Relaxed structures from a DFT study of interstitial O near the interface of SiO2 on GaN(1-100)

They can include metastable forms and reference structures, such as a clean host or a free molecule. Learned potentials proposed many of the starting structures, and made any amorphous part.

A periodic cell (Ga80H4N80O71Si35), relaxed in r2SCAN:
270
Lattice="12.7344 0 0 0 10.3688 0 -0.7418 0.9081 25.2844" pbc="T T T"
N 10.895 4.704 0.43
Ga 10.911 2.731 0.599
N 4.577 4.843 0.625
Ga 1.397 8.043 0.613
N 10.858 9.89 0.644
N 1.469 10.033 0.602
Ga 1.409 2.796 0.684
N 7.717 4.612 0.701
N 1.399 4.749 0.67
Ga 10.937 7.936 0.652
Ga 7.748 8.017 0.69
Ga 4.599 2.885 0.801
Ga 4.555 8.062 0.804
N 4.628 10.016 0.827
Ga 7.74 2.701 0.948
N 7.705 9.986 0.902
Ga 12.526 0.238 1.496
Ga 12.486 5.425 1.477
N 12.518 2.189 1.575
Ga 9.341 5.365 1.553
Ga 2.973 5.481 1.594
N 9.349 7.313 1.63
N 12.552 7.377 1.592
Ga 9.354 0.212 1.723
Ga 2.991 0.284 1.692
N 2.987 2.235 1.682
N 9.412 2.156 1.73
Ga 6.175 5.429 1.651
N 2.926 7.422 1.676
N 6.169 7.372 1.679
Ga 6.155 0.269 1.835
N 6.119 2.207 1.832
Ga 12.518 2.825 3.416
N 2.978 4.812 3.434
N 9.357 4.776 3.423
N 12.511 4.787 3.353
Ga 12.536 8.009 3.427
N 12.533 9.973 3.374
Ga 9.382 2.825 3.523
Ga 2.974 2.856 3.502
N 6.165 4.804 3.491
Ga 2.947 8.026 3.504
Ga 6.171 8.002 3.517
Ga 9.36 7.974 3.467
N 9.361 9.931 3.525
N 2.971 9.983 3.499
Ga 6.159 2.855 3.605
N 6.159 9.951 3.608
Ga 1.358 5.43 4.341
Ga 10.97 0.226 4.382
Ga 1.357 0.25 4.371
Ga 4.548 0.251 4.45
N 1.364 2.206 4.378
N 7.785 2.191 4.449
N 10.97 2.183 4.415
Ga 4.559 5.445 4.395
Ga 7.779 5.425 4.393
Ga 10.954 5.422 4.352
N 1.359 7.382 4.415
N 4.553 7.389 4.412
N 7.773 7.369 4.421
N 10.964 7.372 4.396
Ga 7.78 0.232 4.451
N 4.546 2.204 4.451
Ga 1.369 2.837 6.217
Ga 10.951 2.835 6.24
N 1.37 4.793 6.192
N 4.579 4.797 6.23
N 7.78 4.791 6.236
N 10.947 4.79 6.205
Ga 10.964 8.013 6.24
N 1.368 9.973 6.213
N 10.956 9.967 6.225
Ga 4.565 2.845 6.266
Ga 7.78 2.837 6.271
Ga 1.373 8.017 6.253
Ga 4.563 8.02 6.25
Ga 7.771 8.015 6.256
N 4.554 9.97 6.263
N 7.771 9.967 6.274
N 2.962 2.194 7.132
Ga 2.968 5.431 7.122
Ga 6.181 5.431 7.15
Ga 2.954 10.61 7.149
Ga 6.157 10.613 7.149
N -0.207 2.193 7.16
N 6.174 2.201 7.159
N 9.368 2.202 7.191
Ga -0.207 5.43 7.155
Ga 9.372 5.426 7.166
N -0.199 7.382 7.219
N 2.971 7.381 7.168
N 6.163 7.381 7.161
N 9.374 7.379 7.169
Ga -0.203 10.606 7.162
Ga 9.371 10.614 7.159
N 2.984 4.785 8.945
Ga -0.211 2.841 8.986
Ga 2.975 2.832 8.954
Ga 6.179 2.85 8.987
Ga 9.357 2.853 9.029
N -0.211 4.8 9
N 6.199 4.801 8.991
N 9.378 4.804 9.016
Ga 2.984 8.016 9.015
Ga 6.155 8.02 8.998
Ga 9.367 8.029 8.992
N -0.217 9.96 8.998
N 2.962 9.961 8.972
N 6.149 9.97 8.966
N 9.357 9.984 8.995
Ga -0.17 8.012 9.082
N 1.385 2.147 9.831
N 4.579 2.183 9.854
Ga 1.405 5.437 9.895
Ga 4.577 5.434 9.867
N 7.771 7.376 9.886
Ga 1.383 10.563 9.918
Ga 4.553 10.594 9.887
Ga 7.729 10.642 9.86
Ga 10.946 10.636 9.912
N 7.753 2.23 9.954
N 10.945 2.221 9.955
Ga 7.788 5.422 9.952
Ga 10.955 5.419 9.993
N 1.445 7.385 10.017
N 4.568 7.385 9.959
N 10.946 7.383 10.008
Ga 1.42 2.789 11.619
Ga 4.57 2.838 11.656
N 1.465 4.714 11.655
N 4.6 4.788 11.667
Ga 7.705 8.06 11.674
N 1.374 9.918 11.747
N 4.527 9.954 11.697
N 7.686 10.003 11.652
N 10.901 10.001 11.745
Ga 7.721 2.873 11.814
Ga 10.963 2.866 11.8
N 7.825 4.812 11.822
Ga 4.583 8.02 11.823
Ga 10.712 8.103 11.764
N 10.953 4.824 11.85
Ga 1.528 8.007 11.943
N 2.987 2.183 12.523
N -0.144 2.103 12.61
N 9.342 2.199 12.648
Ga 3.019 5.386 12.643
N 6.216 7.336 12.635
Ga 9.266 10.652 12.579
N 6.106 2.154 12.721
Ga -0.059 5.213 12.742
Ga 6.162 5.386 12.657
Ga -0.207 10.508 12.707
Ga 2.97 10.587 12.711
Ga 6.11 10.563 12.659
N 9.196 7.492 12.77
Ga 9.382 5.495 12.868
N 0.363 7.003 12.998
N 3.161 7.348 13.056
O 11.74 7.504 13.288
H 9.358 2.454 13.638
O 2.886 4.419 14.146
Si 2.914 2.83 14.162
O 5.998 4.424 14.19
O 5.957 9.546 14.171
O 8.924 9.911 14.174
H 2.862 10.225 14.175
Si 0.06 2.677 14.259
Si 5.774 2.849 14.329
O -0.178 4.248 14.277
Si 6.256 7.979 14.28
Si 9.03 8.327 14.363
O -0.26 9.694 14.359
O 9.525 5.149 14.651
O 1.541 2.23 14.783
O 4.299 2.344 14.827
Si 11.862 8.292 14.799
Si 3.554 7.481 14.858
O 5.125 7.059 14.973
O 7.684 7.677 14.991
O 11.661 1.863 15.075
O 10.326 8.125 15.286
O 6.712 2.185 15.428
O 3.617 8.918 15.668
O 2.711 6.483 15.812
O -0.097 7.428 15.893
Si 9.416 4.741 16.202
O 7.95 4.163 16.526
Si 11.38 2.272 16.609
O 10.418 3.536 16.593
Si 7.294 2.735 16.826
O 8.237 1.488 17.164
O 0.06 2.678 17.268
O 9.698 5.875 17.317
Si 3.852 9.163 17.27
O 10.768 1.032 17.442
Si 2.7 6.432 17.448
Si 0.012 7.639 17.505
O 0.357 9.217 17.632
O 2.771 10.31 17.66
O 3.569 7.708 17.941
O 1.176 6.613 17.966
O 5.252 9.61 17.986
O 6.302 3.013 18.055
O 3.347 5.104 18.101
Si 9.343 1.056 18.215
O 11.439 7.389 18.398
Si 1.43 10.021 18.52
Si 10.1 6.545 18.723
Si 0.422 2.522 18.834
O 9.023 9.979 18.782
O 0.842 1 19.141
O 1.597 3.52 19.172
O 8.868 7.464 19.214
O 4.119 2.823 19.311
Si 3.081 4.051 19.313
O 9.368 2.194 19.371
Si 5.706 2.588 19.486
Si 5.602 9.868 19.578
O 11.897 2.946 19.728
O 1.82 9.008 19.691
O 6.021 1.044 19.783
Si 8.522 8.895 19.857
O 10.431 5.575 19.996
O 6.909 9.013 20.052
Si 10.579 2.365 20.436
O 4.288 9.604 20.514
O 6.323 3.433 20.734
O 3.181 4.697 20.781
Si 2.911 8.79 20.841
O 10.927 0.882 20.942
O 3.331 7.254 20.893
O 8.167 5.277 21.199
O 5.508 5.869 21.224
O 9.404 9.107 21.221
Si 9.765 5.032 21.375
O 10.09 3.449 21.523
Si 3.906 5.913 21.513
Si 6.671 4.783 21.552
O 12.052 8.962 21.791
Si 10.713 9.895 21.794
O 2.061 9.139 22.16
O 10.363 5.722 22.747
Si 0.578 9.277 22.801
O 3.497 5.812 23.09
O 0.316 10.866 23.12
O 6.649 4.672 23.177
O 10.533 10.427 23.305
O 2.636 0.894 23.843
O 8.219 11.048 23.82
O 8.271 6.58 23.935
O 5.436 11.081 23.888
Si 9.876 6.454 24.118
O 5.636 6.837 24.142
O 0.544 8.418 24.166
Si 9.753 1.038 24.285
Si 1.1 1.287 24.261
Si 6.891 5.849 24.253
O 10.1 2.603 24.369
O 0.79 2.851 24.365
Si 4.042 6.634 24.362
O 10.429 7.923 24.369
Si 6.87 1.176 24.545
Si 4.037 1.307 24.5
O 4.083 2.903 24.543
O 3.475 8.112 24.518
H 7.076 8.728 24.467
O 6.973 2.748 24.667
H 0.686 6 24.989

A periodic cell (Ga80H4N80O71Si35), relaxed in r2SCAN:
270
Lattice="12.7344 0 0 0 10.3688 0 -0.7418 0.9081 25.2844" pbc="T T T"
N 10.898 4.706 0.411
Ga 10.913 2.734 0.589
N 4.582 4.848 0.631
Ga 10.939 7.939 0.642
Ga 1.399 8.05 0.608
N 10.857 9.894 0.643
N 1.47 10.04 0.596
Ga 1.411 2.802 0.679
N 7.718 4.617 0.692
N 1.403 4.756 0.665
Ga 7.746 8.023 0.688
Ga 4.602 2.891 0.798
Ga 4.558 8.067 0.799
N 4.629 10.022 0.821
Ga 7.74 2.706 0.944
N 7.705 9.992 0.898
Ga 12.526 0.245 1.492
Ga 9.343 5.369 1.541
Ga 12.488 5.43 1.466
N 12.519 2.195 1.568
Ga 2.975 5.488 1.593
N 9.349 7.317 1.622
N 12.553 7.382 1.585
Ga 9.354 0.217 1.72
Ga 2.993 0.291 1.686
N 2.989 2.241 1.677
N 9.414 2.162 1.722
Ga 6.179 5.434 1.652
N 2.928 7.429 1.669
N 6.168 7.378 1.681
Ga 6.155 0.274 1.833
N 6.119 2.213 1.83
N 12.512 4.795 3.346
Ga 12.519 2.832 3.409
N 2.98 4.819 3.432
N 9.355 4.783 3.415
Ga 12.537 8.015 3.421
N 12.535 9.979 3.37
Ga 9.381 2.83 3.517
Ga 2.975 2.864 3.495
N 6.163 4.811 3.493
Ga 2.951 8.035 3.497
Ga 6.168 8.008 3.52
Ga 9.359 7.978 3.461
N 9.359 9.936 3.522
N 2.975 9.991 3.493
Ga 6.157 2.862 3.604
N 6.157 9.958 3.606
Ga 1.36 5.439 4.335
Ga 10.953 5.428 4.345
Ga 7.779 0.238 4.45
Ga 10.971 0.232 4.377
Ga 1.361 0.26 4.363
N 1.366 2.215 4.371
N 7.783 2.197 4.443
N 10.971 2.189 4.406
Ga 7.778 5.432 4.391
Ga 4.556 5.453 4.399
N 1.365 7.389 4.405
N 4.548 7.398 4.42
N 7.772 7.376 4.42
N 10.963 7.378 4.388
Ga 4.547 0.259 4.451
N 4.544 2.213 4.452
Ga 1.374 2.848 6.208
Ga 10.951 2.84 6.231
N 1.375 4.803 6.187
N 4.57 4.809 6.239
N 7.773 4.797 6.234
N 10.944 4.796 6.199
Ga 1.383 8.029 6.24
Ga 10.962 8.018 6.233
N 1.379 9.984 6.202
N 10.959 9.973 6.221
Ga 7.776 2.843 6.266
Ga 4.559 2.856 6.267
Ga 4.554 8.03 6.261
Ga 7.769 8.022 6.257
N 4.552 9.98 6.266
N 7.767 9.974 6.274
N -0.2 2.203 7.143
N 2.958 2.208 7.143
Ga -0.207 5.436 7.144
Ga 2.96 5.445 7.137
Ga -0.192 10.617 7.147
N 6.168 2.211 7.157
N 9.366 2.204 7.175
Ga 6.176 5.44 7.154
Ga 9.367 5.435 7.16
N -0.185 7.387 7.188
N 2.962 7.398 7.2
N 6.156 7.39 7.163
N 9.372 7.385 7.163
Ga 2.955 10.622 7.155
Ga 6.155 10.621 7.153
Ga 9.372 10.615 7.156
Ga -0.205 2.852 8.966
Ga 2.968 2.851 8.965
Ga 6.167 2.867 8.981
Ga 9.358 2.856 9.011
N -0.21 4.807 8.987
N 2.966 4.808 8.971
N 6.185 4.818 8.999
N 9.364 4.807 9.009
Ga -0.157 8.023 9.035
Ga 6.144 8.027 8.997
Ga 9.38 8.022 9.001
N -0.182 9.97 8.975
N 2.964 9.985 8.984
N 6.146 9.977 8.974
N 9.357 9.977 8.991
Ga 2.964 8.04 9.057
Ga 7.737 10.659 9.847
N 1.38 2.191 9.864
N 4.574 2.204 9.866
N 7.747 2.232 9.917
N 10.952 2.187 9.892
Ga 1.379 5.468 9.909
Ga 4.567 5.46 9.878
N 7.764 7.379 9.882
N 10.983 7.384 9.933
Ga 1.39 10.593 9.935
Ga 4.556 10.61 9.903
Ga 10.966 10.613 9.881
Ga 7.786 5.421 9.967
Ga 10.942 5.417 9.98
N 4.557 7.409 9.987
N 1.414 7.412 10.081
Ga 1.394 2.891 11.641
Ga 7.647 8.166 11.61
Ga 11.007 2.753 11.734
Ga 4.548 2.876 11.663
N 4.569 4.829 11.684
N 1.373 4.852 11.722
Ga 11.052 8.072 11.733
N 4.523 9.975 11.722
N 10.998 10.026 11.717
N 7.67 10.099 11.666
Ga 7.685 2.787 11.785
N 7.765 4.723 11.806
N 10.984 4.656 11.776
N 1.408 9.939 11.757
Ga 4.56 8.04 11.86
Ga 1.433 8.023 12.029
O 9.82 6.738 12.433
N 2.96 2.247 12.534
N -0.117 2.143 12.631
N 9.351 2.167 12.604
N 6.234 7.353 12.639
Ga 9.332 10.588 12.58
N 6.068 2.177 12.731
Ga -0.219 5.375 12.748
Ga 2.989 5.431 12.659
Ga 6.157 5.394 12.665
N 9.177 8.018 12.686
Ga -0.158 10.564 12.708
Ga 2.966 10.635 12.723
Ga 6.095 10.601 12.676
Ga 9.378 5.01 12.857
N -0.218 7.344 12.918
N 3.102 7.383 13.125
H 9.385 2.373 13.606
Si 2.902 2.885 14.178
O 6.001 4.448 14.211
O 2.895 4.471 14.163
O 6.047 9.574 14.185
H 2.899 10.302 14.201
Si 0.043 2.778 14.258
Si 5.763 2.875 14.338
O -0.192 4.359 14.265
Si 6.355 8.009 14.284
O -0.202 9.634 14.284
O 9.105 10.058 14.315
Si 9.152 8.463 14.385
Si 12.126 8.103 14.513
O 9.426 4.883 14.654
O 1.516 2.327 14.806
O 4.284 2.386 14.844
Si 3.623 7.49 14.908
O 10.549 7.881 14.913
O 11.64 1.94 15.048
O 5.207 7.105 14.979
O 7.811 7.748 14.985
O 6.71 2.177 15.409
O 3.658 8.926 15.708
O 0.084 7.372 15.769
O 2.835 6.453 15.861
Si 9.363 4.639 16.241
Si 11.37 2.234 16.611
O 10.402 3.493 16.701
O 7.909 4.097 16.66
Si 7.248 2.654 16.85
O 8.197 1.407 17.165
O 9.651 5.868 17.247
O 0.052 2.612 17.273
Si 3.885 9.162 17.314
O 10.748 0.965 17.39
Si 0.068 7.597 17.387
Si 2.763 6.413 17.494
O 0.401 9.174 17.566
O 2.794 10.298 17.704
O 1.216 6.589 17.934
O 6.208 2.871 18.046
O 3.615 7.703 17.987
O 5.285 9.619 18.016
Si 9.341 1.027 18.196
O 3.388 5.09 18.18
O 11.462 7.328 18.23
Si 1.427 9.973 18.512
Si 10.116 6.531 18.642
Si 0.42 2.468 18.837
O 9.034 9.976 18.822
O 0.811 0.938 19.143
O 1.609 3.462 19.137
O 8.909 7.471 19.16
O 9.387 2.2 19.315
O 4.111 2.785 19.414
Si 3.074 4.012 19.363
Si 5.697 2.532 19.531
Si 5.617 9.83 19.619
O 11.914 2.914 19.747
O 1.804 8.956 19.685
O 6.021 1.001 19.885
O 10.44 5.582 19.939
Si 8.539 8.865 19.865
O 6.924 8.962 20.069
Si 10.563 2.366 20.419
O 4.288 9.538 20.521
O 6.376 3.422 20.713
O 3.11 4.654 20.835
Si 2.895 8.75 20.839
O 3.287 7.208 20.913
O 10.866 0.883 20.953
O 8.157 5.324 21.153
O 5.464 5.818 21.217
O 9.411 9.06 21.236
Si 9.756 5.061 21.324
O 10.059 3.472 21.477
Si 6.679 4.784 21.53
Si 3.868 5.871 21.536
O 12.054 8.973 21.782
Si 10.701 9.887 21.8
O 2.057 9.144 22.152
O 10.349 5.744 22.706
Si 0.576 9.286 22.795
O 3.48 5.79 23.118
O 0.315 10.876 23.113
O 6.687 4.673 23.156
O 10.532 10.415 23.314
O 2.636 0.9 23.838
O 8.219 11.054 23.817
O 8.272 6.596 23.93
O 5.436 11.086 23.881
Si 9.878 6.46 24.094
O 5.634 6.823 24.121
Si 6.899 5.849 24.241
O 0.545 8.428 24.161
Si 9.754 1.039 24.282
Si 1.1 1.294 24.255
O 10.105 2.603 24.358
O 0.792 2.859 24.359
Si 4.043 6.631 24.367
O 10.438 7.923 24.359
Si 6.869 1.181 24.541
Si 4.037 1.313 24.495
O 4.084 2.909 24.538
O 3.483 8.113 24.514
H 7.057 8.73 24.465
O 6.967 2.754 24.662
H 0.693 6.006 24.984

A periodic cell (Ga80H4N80O71Si35), relaxed in r2SCAN:
270
Lattice="12.7344 0 0 0 10.3688 0 -0.7418 0.9081 25.2844" pbc="T T T"
N 10.89 4.692 0.426
Ga 10.909 2.719 0.591
N 4.572 4.839 0.625
Ga 10.934 7.922 0.636
Ga 1.395 8.035 0.621
N 10.86 9.877 0.627
N 1.473 10.024 0.598
Ga 1.406 2.789 0.674
N 7.71 4.602 0.701
N 1.396 4.742 0.663
Ga 7.746 8.009 0.676
Ga 4.598 2.882 0.795
Ga 4.553 8.062 0.804
N 4.628 10.015 0.817
Ga 7.739 2.69 0.94
N 7.705 9.978 0.889
Ga 12.525 0.229 1.484
Ga 9.335 5.355 1.546
Ga 12.483 5.416 1.469
N 12.517 2.179 1.565
Ga 6.171 5.424 1.648
Ga 2.968 5.475 1.591
N 9.345 7.303 1.617
N 12.545 7.367 1.583
Ga 9.355 0.201 1.708
Ga 2.993 0.28 1.686
N 9.411 2.145 1.721
N 2.986 2.23 1.672
N 2.926 7.416 1.673
N 6.167 7.367 1.67
Ga 6.156 0.262 1.824
N 6.117 2.2 1.822
N 12.507 4.778 3.344
Ga 12.514 2.816 3.405
N 2.974 4.805 3.429
N 9.349 4.766 3.415
Ga 12.53 8.001 3.415
N 12.53 9.965 3.362
Ga 9.377 2.815 3.514
Ga 2.971 2.85 3.493
N 6.156 4.796 3.485
Ga 2.946 8.021 3.498
Ga 6.166 7.996 3.506
Ga 9.353 7.964 3.452
N 9.355 9.921 3.511
N 2.971 9.978 3.491
Ga 6.154 2.848 3.596
N 6.154 9.944 3.595
Ga 1.353 5.424 4.331
Ga 10.948 5.413 4.339
Ga 1.355 0.245 4.357
Ga 4.547 0.245 4.443
Ga 7.774 0.224 4.438
Ga 10.966 0.217 4.367
N 1.361 2.2 4.367
N 4.542 2.198 4.445
N 7.779 2.182 4.437
N 10.966 2.173 4.402
Ga 4.552 5.439 4.391
Ga 7.77 5.417 4.383
N 1.356 7.374 4.397
N 4.55 7.383 4.407
N 7.764 7.36 4.405
N 10.957 7.362 4.376
Ga 1.366 2.831 6.206
Ga 10.944 2.825 6.226
N 1.366 4.786 6.182
N 4.568 4.791 6.227
N 7.763 4.78 6.223
N 10.938 4.78 6.191
Ga 1.372 8.013 6.231
Ga 4.56 8.015 6.244
Ga 7.757 8.007 6.24
Ga 10.953 8.003 6.217
N 1.37 9.969 6.197
N 10.95 9.957 6.208
Ga 4.56 2.839 6.26
Ga 7.769 2.828 6.26
N 4.553 9.964 6.257
N 7.759 9.957 6.259
N 2.956 2.192 7.128
N 12.523 2.187 7.144
Ga 2.958 5.427 7.118
Ga 6.17 5.424 7.146
Ga 9.357 5.416 7.143
Ga 12.519 5.422 7.136
N 9.359 7.367 7.133
Ga -0.206 10.601 7.139
Ga 2.953 10.609 7.138
Ga 6.154 10.604 7.149
Ga 9.361 10.603 7.139
N 6.167 2.193 7.156
N 9.359 2.189 7.171
N -0.201 7.372 7.176
N 2.966 7.378 7.157
N 6.154 7.375 7.161
Ga 2.97 2.834 8.95
N 2.968 4.788 8.949
Ga -0.221 2.835 8.969
Ga 6.172 2.84 8.984
Ga 9.344 2.832 9.01
N -0.22 4.791 8.983
N 6.179 4.792 8.989
N 9.351 4.779 8.985
Ga -0.185 8.006 9.024
Ga 2.979 8.022 8.999
Ga 6.151 8.013 9.002
Ga 9.356 8.014 8.958
N -0.209 9.956 8.97
N 2.964 9.968 8.963
N 6.146 9.963 8.97
N 9.343 9.969 8.968
N 1.378 2.17 9.833
N 4.571 2.185 9.856
N 7.745 2.21 9.948
N 10.936 2.195 9.923
Ga 1.385 5.442 9.886
Ga 4.561 5.438 9.867
Ga 7.777 5.405 9.938
Ga 10.925 5.41 9.943
N 7.769 7.358 9.871
N 10.928 7.364 9.9
Ga 1.382 10.582 9.896
Ga 4.551 10.594 9.891
Ga 7.734 10.621 9.864
Ga 10.937 10.609 9.877
N 1.432 7.39 9.98
N 4.552 7.389 9.963
Ga 1.397 2.825 11.621
Ga 4.563 2.849 11.655
N 1.403 4.778 11.685
N 4.565 4.806 11.674
Ga 7.774 8.027 11.664
Ga 10.902 8.026 11.713
N 1.4 9.948 11.72
N 4.529 9.961 11.71
N 7.708 9.971 11.662
N 10.912 9.962 11.691
Ga 7.721 2.842 11.809
Ga 10.942 2.816 11.769
N 7.801 4.786 11.807
N 10.886 4.761 11.791
Ga 4.571 8.025 11.829
Ga 1.492 8.031 11.874
N -0.185 7.257 12.408
N 2.973 2.226 12.523
N -0.155 2.086 12.59
N 9.335 2.144 12.641
Ga 6.149 5.382 12.645
N 6.233 7.334 12.612
Ga -0.216 10.485 12.646
Ga 9.305 10.587 12.578
N 6.1 2.148 12.719
Ga -0.194 5.266 12.672
Ga 2.983 5.41 12.659
N 9.335 7.428 12.71
Ga 2.964 10.619 12.704
Ga 6.127 10.55 12.657
Ga 9.362 5.435 12.848
N 3.073 7.38 13.082
H 9.364 2.413 13.627
O -0.147 6.983 13.874
Si 0.053 2.69 14.224
Si 2.915 2.867 14.167
O -0.194 4.26 14.2
O 6.005 4.429 14.185
O 2.9 4.458 14.176
O 6.034 9.541 14.179
O -0.343 9.555 14.223
O 9.085 9.805 14.18
H 2.846 10.264 14.171
Si 5.781 2.854 14.325
Si 6.3 7.966 14.26
Si 9.147 8.214 14.309
O 9.5 5.071 14.639
O 1.535 2.271 14.771
O 4.3 2.361 14.824
O 5.12 7.083 14.94
Si 3.551 7.533 14.897
O 7.752 7.612 14.907
Si 12.009 8.17 14.897
O 11.691 1.86 15.072
O 10.446 7.865 15.181
O 6.735 2.203 15.419
O 3.672 8.98 15.679
O 2.681 6.582 15.883
Si 9.45 4.724 16.212
O 0.006 7.699 16.211
Si 11.417 2.26 16.611
O 10.492 3.554 16.608
O 8.002 4.133 16.601
Si 7.293 2.72 16.842
O 8.198 1.447 17.194
O 0.101 2.607 17.293
O 9.747 5.887 17.306
Si 3.842 9.255 17.288
O 10.757 1.023 17.4
Si 2.704 6.55 17.53
O 2.682 10.35 17.598
Si 0.017 7.803 17.809
O 6.256 2.998 18.032
O 3.628 7.8 17.97
O 0.211 9.393 18.042
O 3.374 5.211 18.136
O 5.2 9.748 18.051
Si 9.35 1.016 18.197
O 1.236 6.793 18.181
O 11.415 7.392 18.576
O 9.091 9.911 18.729
Si 1.472 10.172 18.659
Si 10.078 6.509 18.758
Si 0.449 2.622 18.87
O 1.53 3.747 19.141
O 4.049 2.851 19.25
O 8.823 7.411 19.237
O 1.044 1.195 19.308
Si 3.064 4.127 19.308
O 9.372 2.13 19.375
Si 5.64 2.625 19.469
Si 5.619 9.924 19.638
O 11.872 2.977 19.714
Si 8.552 8.879 19.837
O 1.977 9.164 19.773
O 5.984 1.108 19.855
O 10.387 5.497 19.998
O 6.95 9.075 20.033
Si 10.586 2.335 20.43
O 6.237 3.505 20.698
O 4.4 9.588 20.671
O 3.23 4.691 20.803
O 10.997 0.861 20.915
O 3.314 7.253 20.885
Si 2.994 8.815 20.937
O 8.154 5.242 21.232
O 9.445 9.098 21.191
O 5.519 5.943 21.251
Si 9.746 4.976 21.394
O 10.068 3.39 21.534
Si 3.916 5.934 21.526
Si 6.639 4.806 21.56
O 12.086 8.938 21.79
Si 10.751 9.881 21.774
O 2.099 9.097 22.241
O 10.359 5.678 22.752
Si 0.594 9.246 22.824
O 3.492 5.824 23.097
O 0.325 10.837 23.128
O 6.595 4.665 23.183
O 10.539 10.425 23.277
O 2.64 0.903 23.833
O 8.223 11.036 23.806
O 8.262 6.546 23.921
O 5.439 11.081 23.878
Si 9.868 6.432 24.112
O 5.633 6.845 24.157
O 0.525 8.385 24.185
Si 9.757 1.027 24.266
Si 1.103 1.278 24.258
Si 6.875 5.838 24.255
O 10.104 2.591 24.36
O 0.782 2.84 24.356
Si 4.039 6.637 24.371
O 10.412 7.906 24.351
Si 6.877 1.169 24.532
Si 4.042 1.309 24.492
O 4.093 2.905 24.536
O 3.471 8.115 24.52
H 7.085 8.723 24.454
O 6.991 2.741 24.656
H 0.684 5.998 24.985
